Compound, Symmetry, Method, Result
Hf₄N₃, C2/m, DFT-r2SCAN, "ε″ (interband, 0.5 eV) 29; ε″ (interband, 0.75 eV) 21; ε″ (interband, 1 eV) 18; ε″ (interband, 1.25 eV) 17; ε″ (interband, 1.5 eV) 15; ε″ (interband, 2 eV) 16"
La₂MgZrO, P4/mmm, DFT-r2SCAN, average QTAIM charge of La 0.79 e; average QTAIM charge of Mg 0.08 e; average QTAIM charge of Zr -0.17 e; average QTAIM charge of O -1.49 e
PuRuAsH₂, Cmcm, DFT-r2SCAN, net spin moment 1.05 μB/atom
Sr₂NiPd₄Ga₃, P-4m2, DFT-r2SCAN, distance between the nearest palladium and gallium atoms 2.53 Å; distance between the nearest nickel and palladium atoms 2.55 Å; distance between the nearest strontium and palladium atoms 3.24 Å
MgZr3NiIr2Al2, Amm2, DFT-r2SCAN, E_form -0.77 eV/atom
Ag₂Mn(BO₃)₂, R-3, r2SCAN+U, conduction-band effective mass 6.70 m₀
In₃S₄, R-3m, r2SCAN+rVV10, elastic shear modulus 21.5 GPa; Young's modulus 55.5 GPa; Poisson's ratio σ 0.29; mass per unit volume 5.05 g cm⁻³; incompressibility K 39.2 GPa; universal anisotropy index A^U 1.4
YTiB₄, P6/mmm, DFT-r2SCAN, minimum B–B interatomic distance 1.81 Å; distance between the nearest titanium and boron atoms 2.40 Å; distance between the nearest yttrium and boron atoms 2.71 Å